1. atomic H adsorbed on Si-terminated NbSi2(10-12) precovered with 9.8 Si per nm², 1.53 nm² cell: optB88-vdW//rev-vdW-DF2 (remark: the same calculation in rev-vdW-DF2 missed its lab check on clean surfaces) energy of formation from H2(g) -0.48 eV, shift in adsorption energy vs. the clean surface (positive if weaker) -0.06 eV
2. bare GaN(10-10) surface, ordered monolayer of the carboxylic acid C3H6O2 (R-COOH → RCOO* + H*, R = ethyl, H* on a surface anion), molecules packed at 2.43 per nm², 2 to a cell: BEEF-vdW on rev-vdW-DF2 geometries (remark: not checked against measurements) ΔE_rxn per molecule (vs uncoated surface + gas, negative if favourable) -3.28 eV
3. bare p(2x2) Si(100) slab with buckled Si–Si dimers, band of the rock of CH2 bonded to C and N (mixed with the rock of CH3 bonded to C; 4 modes per cell) at the reacting site after the step Hf(NEtMe)4 → Hf(NEtMe)3* + NEtMe*, cell covering 1.2 square nanometres: r²SCAN+rVV10 (remark: not checked against measurements; the product may have lower forms) infrared intensity per cell for polarization perpendicular to the surface 2.4 km/mol
4. SiO2(101) (α-cristobalite, 4.9 single silanols/nm²), band of the bend of OH bonded to Si (mixed with the Si-O stretch of OH bonded to Si; motion of the slab's own bonds; the lower in wavenumber of 2 such; 4 modes per cell) at the reacting site before the step O-MoOCl3* + H2O → O-MoOCl2(OH)* + HCl (earlier: MoOCl4 binds at O-H and loses Cl as HCl), cell covering 1.6 square nanometres: rev-vdW-DF2 (remark: such values missed their lab check in r2SCAN+rVV10) intensity-weighted band center in the harmonic approximation 872 1/cm
5. Ru2Al3 [I4/mmm], Be replacing Ru (BeRu): r2SCAN μ(Be) 0 μB, relaxation volume -0.7 Å3, shortest Be-Al interatomic distance 2.58 angstrom, shortest Be-Ru interatomic distance 2.74 angstrom
6. CuAu-I ordered InGaAs2 [P-4m2], Si replacing In adjacent to a vacant In site (SiIn–VIn), In and Ga in alternate (001) planes (the real alloy is mostly random), charge -2, Cs symmetry, atom: the defect's Si, with 4 As as neighbours: r2SCAN Einstein frequency along the stiffest axis (all other atoms fixed) 331 1/cm, Einstein-oscillator wavenumber ν̃_E for one atom vibrating along its second-stiffest axis in an otherwise rigid lattice 312 1/cm, single-atom vibrational frequency in the softest direction with all other atoms frozen 308 1/cm
7. MgAl2O4 spinel [Fd-3m], Ni at an interstitial site (Ni_{i}): DD-RSH-CAM (remark: a lower state may be missing; less sure for a partly filled d or f shell; the carriers may be the host's own; a charge may not be stable; the host's gap may be too wide; this method missed its lab check) (+4/+3) defect level above the top of the valence band 0.46 eV, (+4/+3) defect level below the bottom of the conduction band 8.78 eV, (+3/+2) defect level above the top of the valence band 0.75 eV, (+3/+2) defect level below the bottom of the conduction band 8.48 eV
8. a-InGaZnO (In:Ga:Zn = 5:1:3), O atom (bonded to 3 In and 1 Zn; 2.30 Å from the defect) at two interstitial H from a split H2 (charge 0; as one H on metal and a hydroxyl; the metals nearest to either H are Zn at 1.7 Å, Zn at 2.0 Å, In at 2.5 Å, In at 2.6 Å and In at 2.6 Å): LAK on r²SCAN geometries (remark: such values missed their lab check; a learned potential made the glass) nuclear quadrupole coupling constant C_Q of ¹⁷O 2.98 MHz
9. gaseous C2F2, name: difluoroacetylene: binary-encounter-Bethe (BEB) theory on G0W0 levels//ωB97X-D3(BJ) (remark: this method missed its lab check) σ_max (total electron-impact ionization) 5.68 Å²
10. hydroxylated monoclinic ZrO2(-111), with 4.5 bridging OH per nm², reaction O-H* + O-ZrBr3* → (O)2ZrBr2* + HBr (later ligand exchange; following O-H* + ZrBr4 → O-ZrBr3* + HBr; the grafted Zr is bonded to two O and one OH of the surface), 1.33 nm² cell: r²SCAN+rVV10 (remark: not checked against measurements; may be largely strain; the initial surface has a lower form) energy of reaction to the separated products 1.97 eV, reaction energy with products still adsorbed 1.40 eV
11. a-InGaZnO4 terminated by OH at an areal density of 6.9 nm⁻², band of the Si-H stretch of SiH2 bonded to N and O (the higher in wavenumber of 2 such; one mode per cell) at the reacting site before the step O-H* + O-SiH2(NHtBu)* → (O)2SiH2* + tBuNH2 (earlier: SiH2(NHtBu)2 binds at O-H and loses NHtBu as tBuNH2), cell covering 1.2 square nanometres: PBEsol (remark: not checked against measurements; one small patch, and a learned potential made the glass; rough, from few k-points) total in-plane IR intensity per cell (both components added) 53 km/mol
12. O vacancy with added H and Cl near the interface of SiO2 on Si(001) (model 2), 0.8 Å from interface 1 on the Si side: r2SCAN (remark: one site in one model; not checked against measurements) passivation ΔE referenced to molecular H2 and Cl2, midgap Fermi level of Si, negative if exothermic -1.23 eV, passivation reaction energy (negative if exothermic) from HCl (Fermi level at mid-gap of Si) -0.26 eV